According to PET-OMat-S (machine-learned potential), tetragonal In2PSb (I-42d) has a formation energy of -0.15 eV/atom.
According to PET-MAD-S 1.6 (machine-learned potential), Zr2InS (R3m) (remark: doubtful: it relaxed to a cell whose proportions differ from the given one's by over 8%) has a shear modulus (Hill average) of 43.01 GPa, a Young's modulus (Hill average) of 114.5 GPa, an elastic constant C11 of 157.6 GPa, an elastic constant C12 of 86.70 GPa, an elastic constant C13 of 93.66 GPa and an elastic constant C33 of 154.8 GPa.
According to r2SCAN, orthorhombic BaPdZn2Ga (Imm2) (at p = 2 GPa) has a lowest optical phonon at the zone centre (negative if imaginary) of 40.60 cm⁻¹.
At the LDA level, trigonal Ga2AlAs3 (P31m) shows a volume of 22.2 Å³/atom.